Task: estimate the PBEsol on r²SCAN geometries result for Ir interstitial in a-Ta$_{4}$N$_{5}$ (geometry-optimized from the largest cavities, site average) (remark: the same calculation in r2SCAN missed its lab check; a learned potential made the glass; the glass settled further at some sites; single hops understate the barrier to diffusion).
Answer: minimum migration energy for one hop 1.38 eV and solution energy at the transition state of the lowest-barrier hop (bulk Ir reference) 2.13 eV

Q: What does DFT-r2SCAN give for Cr on Zr's site in monoclinic ZrO2 [P21/c]?
A: The unpaired electron count at charge +2 is 0.0, the unpaired electron count at charge +1 is 1, the unpaired electron count at charge 0 is 2, the unpaired electron count at charge -1 is 3, the unpaired electron count at charge -2 is 4 and the on-site magnetic moment of Cr in the +1 charge state, integrated over the PAW sphere is 1.12 μ_B.